Computed values

* Sc₁₆ZnCa₇Se₃₂ [No. 12]: HSEsol calculated bandgap 1.43 eV